First-principles data

hexagonal Ca1 Ge1 Zn1 (P63/mmc, No. 194)
functional: GGA-PBE
crystallographic density Dx: 4.46 g/cc
energy relative to the most stable decomposition products: -67 meV per atom
cohesive energy Ec: 2.78 eV per atom
density of states at the Fermi level: 0.13 per eV per atom

rhombohedral B1 Ba2 Br1 N2 (R-3m, No. 166)
functional: r²SCAN
crystallographic density Dx: 4.27 g/cc
energy relative to the most stable decomposition products: -41 meV per atom
cohesive energy Ec: 5.12 eV per atom

tetragonal thorium nitride chloride (P4/nmm, No. 129)
functional: r²SCAN
crystallographic density Dx: 7.97 g/cc
energy relative to the most stable decomposition products: -315 meV per atom
cohesive energy Ec: 6.43 eV per atom

monoclinic Cu5 Ge2 S7 (C2, No. 5)
functional: GGA-PBE
crystallographic density Dx: 4.37 g/cc
energy relative to the most stable decomposition products: -32 meV per atom
cohesive energy Ec: 3.66 eV per atom
density of states at the Fermi level: 0.41 per eV per atom